| Formula | Symmetry | System | Theory | Remark | Result |
|---|---|---|---|---|---|
| W-substitutional Sc in freestanding ML 2H-WS$_{2}$ | - | - | hybrid DFT (HSE06) | such values missed their lab check | (1+/0) CTL above the VBM -0.04 eV; (1+/0) CTL below the CBM 2.40 eV; CTL (+1/0) w.r.t. vacuum -6.16 eV; (0/1−) CTL above the VBM 0.99 eV; (0/1−) CTL below the CBM 1.37 eV; CTL (0/-1) w.r.t. vacuum -5.12 eV |
| 4H-silicon carbide | P6$_{3}$mc | sodium substitutional on carbon, at the 2b Wyckoff position with 4 Si nearest neighbours, average distance 1.88 Å | hybrid DFT (HSE06) | a charge may not be stable; the host's gap may be too narrow | (1+/0) CTL above the VBM 2.27 eV; (1+/0) CTL below the CBM 0.87 eV; (0/1−) CTL above the VBM 2.41 eV; (0/1−) CTL below the CBM 0.73 eV |
| substitutional N on the S site in freestanding GaS monolayer | - | - | dielectric-dependent range-separated hybrid r2SCAN | such values missed their lab check | (1+/0) CTL above the VBM 0.89 eV; (1+/0) CTL below the CBM 3.41 eV; CTL (+1/0) w.r.t. vacuum -6.45 eV; (0/1−) CTL above the VBM 1.99 eV; (0/1−) CTL below the CBM 2.30 eV; CTL (0/-1) w.r.t. vacuum -5.34 eV |
| Se vacancy filled by NO in a freestanding 2H-MoSe$_{2}$ monolayer | - | - | r2SCAN+rVV10 | the same atoms are lower as another defect; such values missed their lab check | (1+/0) CTL above the VBM -0.01 eV; (1+/0) CTL below the CBM 1.58 eV; CTL (+1/0) w.r.t. vacuum -5.59 eV; (0/1−) CTL above the VBM 0.90 eV; (0/1−) CTL below the CBM 0.67 eV; CTL (0/-1) w.r.t. vacuum -4.68 eV |
| Bi$_{3}$SbTe$_{6}$ | R-3m | aluminum interstitial defect, alloy with ordered site occupancies | hybrid DFT (HSE06) | a lower state may be missing; spin-orbit coupling matters here, and is left out; this method missed its lab check | (3+/1+) CTL above the VBM 0.35 eV; (3+/1+) CTL below the CBM 0.33 eV |
| monoclinic zirconium dioxide | - | silver interstitial defect | r2SCAN with HSE06 band edges | a lower state may be missing; less sure for a partly filled d or f shell; an unsure finite-size correction; the host's gap may be too narrow | (3+/2+) CTL above the VBM 1.39 eV; (3+/2+) CTL below the CBM 3.82 eV |
| wurtzite GaN | P63mc | Cr on Ga's site, net spin 3 μB at charge 0 and 4 μB at charge -1 | HISS | this method missed its lab check | (0/1−) CTL above the VBM 3.14 eV; (0/1−) CTL below the CBM 0.91 eV |
| theta-aluminum oxide | - | vacancy–silicon defect pair (V$_{\mathrm{O}}$–Si$_{\mathrm{Al}}$), most favourable atomic arrangement for each defect charge | DFT (r2SCAN) | not checked against measurements | (1+/0) CTL above the VBM 4.60 eV; rate of change with pressure of E$_{T}$ − E$_{V}$ for the (+1/0) level 4 meV/GPa; pressure derivative of the (+1/0) level depth below the conduction-band minimum 41 meV/GPa |
| zinc-blende indium phosphide | - | gallium substitutional on phosphorus, spin-polarized, total moment 3 μB at charge state +1 and 2 μB at charge state 0 | DD-r2SCAN | the same atoms are lower as another defect; the spin is unsure | (1+/0) CTL above the VBM 0.46 eV; (1+/0) CTL below the CBM 1.02 eV |
| 2H-molybdenum disulphide | P6$_{3}$/mmc | vanadium substitutional on molybdenum | DD-RSH-CAM | less sure for a partly filled d or f shell; this method missed its lab check | (0/1−) CTL above the VBM 0.23 eV; (0/1−) CTL below the CBM 1.24 eV |
| ScAl$_{7}$N$_{8}$ | Cm | tin substitutional on aluminum, ordered alloy, Wyckoff position 2a, coordinated by 4 N at an average distance of 1.91 Å | hybrid DFT (HSE06) | the host's gap may be too narrow; this method missed its lab check | (1+/1−) CTL above the VBM 4.18 eV; (1+/1−) CTL below the CBM 1.20 eV |
| InAl$_{7}$N$_{8}$ | Cm | silicon interstitial defect, alloy with ordered site occupancies | r2SCAN with HSE06 band edges | a lower state may be missing; the guest may have taken a host atom's site; not converged with the cell's size; an unsure finite-size correction; the host's gap may be too narrow | (4+/2+) CTL above the VBM 2.68 eV; (4+/2+) CTL below the CBM 1.85 eV |
| zinc-blende ZnTe | - | chlorine interstitial defect | DD-RSH-CAM | a lower state may be missing; spin-orbit coupling matters here, and is left out; this method missed its lab check | (1+/1−) CTL above the VBM 1.01 eV; (1+/1−) CTL below the CBM 1.80 eV |
| IGZO | P2/m | vacancy–gallium defect pair (V$_{\mathrm{O}}$–Ga$_{\mathrm{Zn}}$), ordered cation arrangement, at the O site with 3 In and 1 Zn nearest neighbours, mean distance 2.12 Å, net magnetization 1 μB in charge state +2 and 0 μB in charge state +1, metastable structure in charge state +1 | DFT (r2SCAN) | one charge is never the lowest (negative U); the pair isn't bound at some charges; this method missed its lab check | (2+/1+) CTL above the VBM 1.12 eV; (2+/1+) CTL below the CBM 0.67 eV |
| zinc-blende SiGe | - | silicon interstitial, ordered-alloy cell, N↑ − N↓ equivalent to 0 μB with defect charge +2 and 1 μB with defect charge +1 | DFT (r2SCAN) | it has rearranged away from the named sites; one charge is never the lowest (negative U); this method missed its lab check | (2+/1+) CTL above the VBM 0.58 eV; (2+/1+) CTL below the CBM 0.19 eV |
| tetragonal BTO | - | zirconium substitutional on barium | DD-RSH-CAM | the perfect host is probably unstable at 0 K; less sure for a partly filled d or f shell | (2+/1+) CTL above the VBM 3.58 eV; (2+/1+) CTL below the CBM 0.78 eV |
| anatase TiO2 | I41/amd | vacancy of Ti, in its lowest form at each charge | DFT (r2SCAN) | a doubtful state; not checked against measurements | (0/4−) CTL above the VBM 1.05 eV; rate of change with pressure of E$_{T}$ − E$_{V}$ for the (0/-4) level -6 meV/GPa; pressure derivative of the (0/-4) level depth below the conduction-band minimum 3 meV/GPa |
| α-quartz SiO2 | P3221 | interstitial Cr | r2SCAN with HSE06 band edges | a lower state may be missing; less sure for a partly filled d or f shell; an unsure finite-size correction; the host's gap may be too narrow | (2+/1+) CTL above the VBM 3.79 eV; (2+/1+) CTL below the CBM 4.01 eV |
| monoclinic hafnia | P2$_{1}$/c | tellurium substitutional on oxygen, O sublattice position coordinated by 3 Hf atoms, mean separation 2.08 Å, total spin magnetization 1 μB (charge state +1), 0 μB (charge state 0) | DFT (r2SCAN) | it has rearranged away from the named sites; one charge is never the lowest (negative U); this method missed its lab check | (1+/0) CTL above the VBM 2.00 eV; (1+/0) CTL below the CBM 2.58 eV |
| wurtzite aluminum nitride | - | zinc interstitial defect | DD-RSH-CAM | a lower state may be missing; this method missed its lab check | (2+/0) CTL above the VBM 4.74 eV; (2+/0) CTL below the CBM 1.66 eV; (0/1−) CTL above the VBM 6.27 eV; (0/1−) CTL below the CBM 0.13 eV |
| bixbyite indium(III) oxide | Ia-3 | indium vacancy, In sublattice position coordinated by 6 O atoms, mean separation 2.19 Å, total spin magnetization 3 μB (charge state +2), 2 μB (charge state +1) | DD-r2SCAN | the same atoms are lower as another defect; the spin is unsure | (2+/1+) CTL above the VBM 1.14 eV; (2+/1+) CTL below the CBM 2.38 eV |
| GeAsSe | Pnna | interstitial Si | DD-RSH-CAM | a lower state may be missing; this method missed its lab check | (2+/1+) CTL above the VBM 0.82 eV; (2+/1+) CTL below the CBM 1.66 eV |
| zinc-blende boron nitride | - | copper substitutional on boron, most favourable atomic arrangement for each defect charge | DFT (r2SCAN) | not checked against measurements | (1−/2−) CTL above the VBM 3.14 eV; rate of change with pressure of E$_{T}$ − E$_{V}$ for the (-1/-2) level 5 meV/GPa; pressure derivative of the (-1/-2) level depth below the conduction-band minimum -2 meV/GPa |
| rhombohedral YOF | R-3m | Mo on Y's site | hybrid DFT (HSE06) | less sure for a partly filled d or f shell; a charge may not be stable; the carriers may be the host's own; the host's gap may be too narrow | (2−/3−) CTL above the VBM 6.61 eV; (2−/3−) CTL below the CBM 0.02 eV |
| diamond cubic Si | Fd-3m | Sn on Si's site next to interstitial N, in its lowest form at each charge | DD-r2SCAN | - | (0/1−) CTL above the VBM 1.03 eV; rate of change with pressure of E$_{T}$ − E$_{V}$ for the (0/-1) level -18 meV/GPa; pressure derivative of the (0/-1) level depth below the conduction-band minimum 1 meV/GPa |
| β-silicon nitride | P6$_{3}$/m | oxygen substitutional on nitrogen, Wyckoff position 2c, coordinated by 3 Si at an average distance of 1.73 Å | hybrid DFT (HSE06) | the host's gap may be too narrow; this method missed its lab check | (1+/1−) CTL above the VBM 3.94 eV; (1+/1−) CTL below the CBM 1.83 eV |
| cubic scandia | Ia-3 | zirconium substitutional on scandium, substitutional site 8a, coordination number 6 with O ligands, mean bond length at the site 2.12 Å | DD-RSH-CAM | less sure for a partly filled d or f shell; the host's gap may be too wide; this method missed its lab check | (1+/0) CTL above the VBM 5.97 eV; (1+/0) CTL below the CBM 1.31 eV; (0/1−) CTL above the VBM 6.26 eV; (0/1−) CTL below the CBM 1.01 eV |
| cubic diamond (carbon) | - | substitutional cadmium impurity | DD-RSH-CAM | a charge may not be stable | (2+/1+) CTL above the VBM 0.01 eV; (2+/1+) CTL below the CBM 5.54 eV |
| corundum-type gallium(III) oxide | - | lithium interstitial defect | DD-RSH-CAM + a hydrogenic model with r2SCAN's band mass | a lower state may be missing; the host's gap may be too wide; this method missed its lab check | (1+/0) CTL above the VBM 5.87 eV; (1+/0) CTL below the CBM 0.02 eV |
| nitrogen incorporated in place of oxygen in an amorphous In-Ga-O network (In-to-Ga ratio of 1 to 1) | - | first shell of the O site before the defect is introduced: Ga at 1.81 Å, In at 2.05 and 2.21 Å | DFT (r2SCAN) | a learned potential made the glass; not checked against measurements, and a related check on crystals missed; one site in one model | (1+/1−) CTL above the VBM 0.96 eV |
| vacancy of Se beside a vacancy of Se across the layer in free-standing monolayer SnSe (puckered) | - | - | dielectric-dependent range-separated hybrid r2SCAN | the same atoms are lower as another defect; an unsure charge correction; such values missed their lab check | (1−/2−) CTL above the VBM 1.65 eV; (1−/2−) CTL below the CBM 0.54 eV; CTL (-1/-2) w.r.t. vacuum -3.43 eV |
| Mo-substitutional Fe in freestanding ML 2H-MoTe$_{2}$ | - | - | rev-vdW-DF2 | such values missed their lab check | (1−/2−) CTL above the VBM 1.94 eV; (1−/2−) CTL below the CBM -0.83 eV; CTL (-1/-2) w.r.t. vacuum -3.14 eV |